Computed values

## Pca2_1 HfO$_{2}$ (011) slab in vacuum (8 cation layers), polar axis [001], coverage of 4 H$_{2}$O per 37 Å² on each face, with 1 H⁺ per 37 Å² shifted from the positive face to the negative face
r2SCAN on r2SCAN+rVV10 geometries results
remark: not checked against measurements; some molecules are loosely bound and turn easily; sensitive to the arrangement of H
vacuum level at the polarization's positive face minus that at its negative face: 0.79 eV

## free-standing wurtzite (P6_3mc) ZnO(0001) slab with 6 cation layers, 2×2 surface unit cell (36 Å²) with 1 each of NH$_{2}$⁻ and H⁺ adsorbed on the positive and negative sides, respectively
PBEsol on r2SCAN+rVV10 geometries results
remark: not checked against measurements; unsure, as the film's gap is nearly or fully closed in r2SCAN+rVV10; sensitive to the arrangement of H
vacuum level at the polarization's positive face minus that at its negative face: -3.28 eV

## a free-standing (011) film of 8 cation layers cut from polar orthorhombic (Pca21) Hf0.5Zr0.5O2, polar axis c, Hf and Zr in alternate planes, 1×2 cell, with 1 × (OH⁻ added on the positive face and H⁺ added on the negative face) per 75 Å² cell
PBEsol on r2SCAN+rVV10 geometries results
remark: not checked against measurements; sensitive to the arrangement of H
vacuum level at the polarization's positive face minus that at its negative face: -0.11 eV